Simulation summary

## lone bismuth atom on a free-standing one-layer 1T-SnS₂ membrane with one missing S atom in the top face, adsorbed state reached from the upper face, periodic substrate layer of 47 atoms
HSE06+rVV10 on r²SCAN+rVV10 geometries results
HOMO energy relative to the vacuum level on the atom's side: -6.23 eV
LUMO energy referenced to vacuum at the atom-bearing face: -5.22 eV